DFT results

With B3LYP-D4/C-PCM, we obtain for the intermediate in the aqueous cleavage of the Si-H bond of Si(SiH3)(OH)2-H (a cluster model of silicon) by OH⁻ with N(CH3)4⁺ (3 further explicit waters, etchant at 1 mol/L, its parts already together, associative path; at this point: adduct) a Si–H distance to the leaving group of 1.571 Å. With B3LYP-D4/C-PCM, we obtain for the first transition state in the aqueous cleavage of the Si-H bond of SiH(SiH3)(OH)-H (a cluster model of silicon) by HF2⁻ (3 further explicit waters, etchant at 1 mol/L, associative path; at this point: Si-F forms) a Si–H distance to the leaving group of 1.511 Å, an imaginary frequency magnitude of 92 cm^-1, a forming Si–F bond distance of 2.306 Å and an angle between the forming bond and the leaving-group bond of 180 degrees.